DFT results

[TASK] interstitial O near the interface of HfO2/SiO2 on Si(110), 0.7 Å into the amorphous SiO2 from interface 3, the second interface of SiO2 with HfO2, bonded to 1 Hf + 1 O at charge 0, bonded to 3 Hf at charge -2 (remark: one site in one model; a lower state of another sort isn't counted; the defect moves or rebonds away from this site; its depth differs with its charge; the same calculation in HSE06 missed its lab check): effective correlation energy U_eff at charge state -1 = 0.25 eV
[PBEsol ΔSCF on HSE06 geometries] a-HfO₂/a-In₃GaZn₂O₈ stack, O atom (bonded to 1 Ga at 1.86 Å, 1 Zn at 1.99 Å and 2 In at 2.20 to 2.25 Å; 1.7 Å into the amorphous In3GaZn2O8 from the interface) in a stack (remark: atoms' shifts narrowly missed their lab check; one small model of the interface): O 1s core-electron binding energy shift (ΔCEBE), with the a-In₃GaZn₂O₈ interior average set to zero = 0.67 eV, initial-state component of the oxygen 1s chemical shift from the mean peak position inside the amorphous In₃GaZn₂O₈ = 0.66 eV, ΔBE(O 1s) from final-state screening (vs. a-In₃GaZn₂O₈ interior average) = 0.01 eV
[scalar-relativistic LDA] pair of neutral N and Tc atoms in vacuum, lowest electronic state found, classical scattering, repulsive part of the potential, vs. center-of-mass energy (remark: not checked against measurements): σ_m at 100 eV = 2.35 Å², σ_m at 300 eV = 1.49 Å², σ_m at 1000 eV = 0.741 Å², σ_m at 3000 eV = 0.331 Å²
[LAK on r2SCAN geometries] a-InGaZnO₄ at a low density of 5.24 g/cm³, In atom (bonded to 5 O; 2.63 Å from the defect) at an O vacancy (charge +2; the missing O was bonded to 1 In and 2 Ga; nearest metals Ga at 1.9 Å, Ga at 2.0 Å, In at 2.6 Å, In at 3.0 Å and Zn at 3.5 Å) (remark: such values missed their lab check, which had only other elements; a learned potential made the glass): C_Q(¹¹⁵In) = 152 MHz
[r2SCAN on r2SCAN+rVV10 geometries] adsorbate-free CoSi₂(111) cut to expose an intact Si-Co-Si sandwich layer, C atom (bonded to H and 2 C, and to Co of the surface) of intact adsorbed hexafluoroacetylacetone (enol), adsorption density 0.91 nm⁻²: initial-state Bader charge of C (no core hole) = -0.20 e, final-state Bader charge of C, including the core-hole charge = -1.21 e, adsorbate's uptake of Bader electrons in response to core ionisation (overstates the charge transfer) = 0.82
[r2SCAN+rVV10] a rearranged form of hydroxylated hexagonal La2O3(0001), with OH, after adsorbing 6.7 HCl per nm², 1.20 nm² cell (remark: a rebuilt layer, which a real surface needn't reach; from a provisional projection): mean ICOHP per H–O bond, added H with 1 O neighbours = -9.43 eV, average H–O ICOBI of added H atoms coordinated to 1 O = 0.77
[scalar-relativistic r2SCAN] pair of neutral Xe and Ba atoms in vacuum, head-on impact, CM-frame energies, lowest electronic state obtained (remark: not checked against measurements): r_min at 1000 eV = 0.755 Å, r_min at 3000 eV = 0.539 Å
[r2SCAN+rVV10//rev-vdW-DF2] SiH₂F/t-MoSi₂(112) (Si-terminated) (remark: the same calculation in rev-vdW-DF2 missed its lab check): formation energy referenced to gas-phase HF, SiH₄ and H₂ = -2.01 eV
[PBEsol on HSE06 geometries] monoclinic ZrO2 (P21/c), As on O's site, charge 0, spin 1/2, on the O site with 3 Zr at a mean 2.09 Å, about C1 symmetry, nucleus: O with 4 Zr at 2.18 to 2.27 Å, 2.81 Å from the atom with the most spin (remark: this charge is never the stable one): isotropic ¹⁷O hyperfine constant A_iso = -34.4 MHz, electron–nuclear dipolar coupling constant T for ¹⁷O (A∥ = A_iso + 2T) = -10.0 MHz, eQV_zz/h at the ¹⁷O nucleus = -0.59 MHz, integrated spin magnetization in the atom's Voronoi volume = 0.078 electrons
[HSE06 ΔSCF on r2SCAN geometries] a-In–Ga–Zn–O with cation ratio In:Ga:Zn = 1:2:1, O atom (neighbours Ga at 1.84 Å (which has 4 O), Zn at 1.95 Å (4 O), Ga at 1.98 Å (5 O)), defect-free quenched configuration #4 (remark: not checked against measurements; a learned potential made the glass): O 1s XPS binding energy shift vs. the mean over O atoms in the defect-free film = -0.07 eV
[DFT-HSE06] β-N₄Si₃, P_Si–P_Si pair, energetically preferred configuration in each charge state (remark: not checked against measurements): P_min (q = -2, E_F at VBM), lowest principal value of the elastic dipole tensor P_ij (P > 0 for expansion) = 2.2 eV, middle of the three eigenvalues of the elastic dipole P, charge state q = -2, Fermi level pinned at the VBM, P > 0 for expansion = 6.4 eV, largest principal value of the elastic dipole tensor in charge state -2 with the Fermi level at the VBM (positive for lattice expansion) = 10.0 eV
[PBE0-D3(BJ)//ωB97X-D3(BJ)] the gas-phase dissociative ionization e⁻ + ReF6 → ReF5⁺ + F + 2 e⁻ (remark: not checked against measurements): thermochemical threshold at 0 K = 14.15 eV
[r2SCAN + defect scattering theory] Mo₃Al intermetallic (Pm-3n, no. 223), off-center C on the Al site (remark: not checked against measurements; another form has nearly the same energy): dρ_0/dc (c → 0) = 14.7 μΩ cm per at.%
[r2SCAN + T-matrix and Boltzmann transport] zinc-blende GaAs (F-43m), interstitial H, charge +1, no free-carrier scattering (remark: this method missed its lab check on dopants that give free carriers; the defect's scattering is probably a little low; rough, as an atom is too loosely held to be harmonic): defect concentration n_d that lowers κ_L by 10% at room temperature = 1.2e+19 cm^-3, defect concentration n_d that lowers κ_L by 50% at room temperature = 2.3e+20 cm^-3
[RPBE//r2SCAN+rVV10] OH-terminated α-cristobalite SiO₂(101) with 4.9 OH nm⁻² as single silanols, reaction O-H* + TiBr4 → O-TiBr3* + HBr (first ligand exchange), 1.63 nm² surface cell (remark: r2SCAN+rVV10 missed its lab check on barriers): reaction barrier with respect to the adsorbed initial state = 0.85 eV, relative energy of the TS (separated reactants = 0) = 1.15 eV, transition-state energy relative to the adsorbed products = 0.92 eV, effective barrier with desorption included (largest climb from any state to a later one along the reaction path) = 1.15 eV
[DFT-r2SCAN] a-In–Ga–Zn–O with cation ratio In:Ga:Zn = 1:1:4, Ga atom (bonded to 4 O; 3.97 Å from the defect) at an O vacancy (charge 0; the missing O was bonded to 1 In, 1 Ga and 1 Zn; nearest metals Ga at 1.4 Å, Zn at 1.5 Å, In at 2.8 Å, Ga at 3.3 Å and Zn at 3.5 Å) (remark: not checked against measurements; a learned potential made the glass; with the core hole its sign may differ): initial-state gallium 1s core-electron binding energy minus its mean value in the film without defects = -0.12 eV, ΔE_B(Ga 1s, initial state) with respect to the same site in the defect-free cell = -0.13 eV